HSE06+D3 gives Mg2Al2Te4Se in #164 (ε_[1-100] = +0.5%, uniaxial) (remark: doubtful: the cell may not be fully relaxed) a lattice parameter a of 4.143 angstrom, a length of lattice vector c of 17.25 angstrom, a density of 4.499 g cm⁻³, an avg. NN distance rNN of 2.650 angstrom and a mean transverse strain ε_trans of -0.229 %.
r²SCAN gives GaAl2B2Sb5 in R3m (-1% uniaxial strain along [0001]) a lattice parameter a of 4.111 angstrom, a length of lattice vector c of 50.36 angstrom, a density of 5.098 g cm⁻³, an avg. NN distance rNN of 2.443 angstrom, a shortest Ga–neighbor distance in the first coordination shell of 2.567 angstrom and a maximum first-shell Ga–neighbour separation r_max of 2.606 angstrom.
r2SCAN+D3(BJ) gives NbSnS4 in C2/m a lattice parameter a of 13.13 angstrom, a lattice parameter b of 3.531 angstrom, a length of lattice vector c of 6.444 angstrom, a density of 4.318 g cm⁻³, an avg. NN distance rNN of 2.494 angstrom and a mean Sn–neighbor distance (6 nearest neighbors) of 2.586 angstrom.
r²SCAN gives ScNi2Zn in #71 a lattice parameter a of 4.225 angstrom, a lattice parameter b of 4.226 angstrom, a length of lattice vector c of 5.986 angstrom, a density of 7.076 g cm⁻³, an avg. NN distance rNN of 2.589 angstrom and a mean Zn–neighbor distance (8 nearest neighbors) of 2.589 angstrom.
r²SCAN gives Ti2TaW5 in #12 a lattice parameter a of 5.527 angstrom, a lattice parameter b of 8.987 angstrom, a length of lattice vector c of 5.527 angstrom, a density of 15.40 g cm⁻³, an avg. NN distance rNN of 2.725 angstrom and an angle between the a and c axes of the conventional cell of 110.1 °.
r²SCAN gives SrNiSiGe2 in Fmm2 a lattice parameter a of 6.121 angstrom, a lattice parameter b of 6.125 angstrom, a length of lattice vector c of 9.781 angstrom, a density of 5.790 g cm⁻³, an avg. NN distance rNN of 2.516 angstrom and a mean Si–neighbor distance (4 nearest neighbors) of 2.564 angstrom.
r²SCAN gives TiMoCN in #164 a lattice parameter a of 2.916 angstrom, a length of lattice vector c of 11.02 angstrom, a density of 6.951 g cm⁻³ and an avg. NN distance rNN of 2.163 angstrom.
r2SCAN+rVV10 predicts that carbon in #166 has a lattice parameter a of 2.455 angstrom, a length of lattice vector c of 20.49 angstrom, a density of 2.237 g cm⁻³, an avg. NN distance rNN of 1.418 angstrom, a shortest C–neighbor distance in the first coordination shell of 1.418 angstrom and a maximum first-shell C–neighbour separation r_max of 1.418 angstrom. In the lab, C (lonsdaleite (hexagonal diamond), P63/mmc) shows a density of 3.51 g/cm³ (calculated density).
r2SCAN+D3(BJ) predicts that HSbS2 in #12 (+1.6% isotropic strain within the (010) plane) has a lattice parameter a of 14.81 angstrom, a lattice parameter b of 3.884 angstrom, a length of lattice vector c of 6.029 angstrom, a density of 3.597 g cm⁻³, an avg. NN distance rNN of 1.888 angstrom and a shortest H–neighbor distance in the first coordination shell of 1.351 angstrom.
r²SCAN gives Ga2S2Te in I41md a lattice parameter a of 7.139 angstrom, a length of lattice vector c of 10.23 angstrom, a density of 4.220 g cm⁻³, an avg. NN distance rNN of 2.350 angstrom and a mean Te–neighbor distance (2 nearest neighbors) of 2.561 angstrom.
r²SCAN gives MnCo2Sn in P4/mmm a lattice parameter a of 4.129 angstrom, a length of lattice vector c of 3.118 angstrom, a density of 9.106 g cm⁻³, an avg. NN distance rNN of 2.587 angstrom and a mean Co–neighbor distance (14 nearest neighbors) of 2.758 angstrom.
r²SCAN gives InGa4As2Sb3 in #160 a lattice parameter a of 4.272 angstrom, a length of lattice vector c of 52.29 angstrom, a density of 5.478 g cm⁻³, an avg. NN distance rNN of 2.562 angstrom, a shortest In–neighbor distance in the first coordination shell of 2.630 angstrom and a maximum first-shell In–neighbour separation r_max of 2.835 angstrom.
PBEsol gives HgIn4Sb4S in #160 a lattice parameter a of 4.557 angstrom, a length of lattice vector c of 54.92 angstrom, a density of 5.947 g cm⁻³, an avg. NN distance rNN of 2.726 angstrom, a shortest In–neighbor distance in the first coordination shell of 2.488 angstrom and a maximum first-shell In–neighbour separation r_max of 2.823 angstrom.
HSE06 predicts that β-beryllium oxide (ε_[110] = -1%, uniaxial) has a lattice parameter a of 4.578 angstrom, a length of lattice vector c of 2.683 angstrom, a density of 2.954 g cm⁻³, an avg. NN distance rNN of 1.611 angstrom, a shortest Be–neighbor distance in the first coordination shell of 1.608 angstrom and a maximum first-shell Be–neighbour separation r_max of 1.661 angstrom. In the lab, unstrained BeO (rutile, P42/mnm) shows a density of 2.69 g/cm³ (high-temperature form, above about 2050 C). In the lab, unstrained BeO (β, P42/mnm) shows a = 4.75, c = 2.74 Å (high-temperature phase, prepared at 2100 C, X-ray diffraction).
r²SCAN predicts that In3AlAs4 in #121 has a lattice parameter a of 5.997 angstrom, a length of lattice vector c of 11.98 angstrom, a density of 5.175 g cm⁻³ and an avg. NN distance rNN of 2.533 angstrom.
r²SCAN predicts that TiSi2C3 in #119 (ε_[001] = -0.75%, uniaxial) has a lattice parameter a of 3.158 angstrom, a length of lattice vector c of 13.51 angstrom, a density of 3.452 g cm⁻³, an avg. NN distance rNN of 1.916 angstrom, a shortest Ti–neighbor distance in the first coordination shell of 2.019 angstrom and a maximum first-shell Ti–neighbour separation r_max of 2.019 angstrom.